Calculated properties

GAM run on Cd₅ZnSTe₅ [P3m1], neutral missing Cd atom (v_{Cd}) (site 3 of 5), 36-atom supercell, elemental reference states (remark: doubtful: it includes the strain energy of another functional's geometry) finished: formation energy = 1.79 eV
r2SCAN run on Zn2Mo3O8 [P63mc], W substituting for Zn (4-fold site), 1 in 4 (remark: doubtful: a label or description may not fit the structure that was computed) finished: lattice constant a = 5.739 Å, lattice constant c = 10.54 Å, mean distance from the doped site to its 4 nearest neighbours = 2.053 Å, change in volume per atom = 0.404 %
BLYP run on GeSi₆C [R3m], (11-20) surface, d_slab = 3.7 Å finished: ionization potential = 4.48 eV
HSE06 run on Rb₂PdO₂ [Immm], (010) surface, d_slab = 6.1 Å finished: surface energy = 0.45 J/m²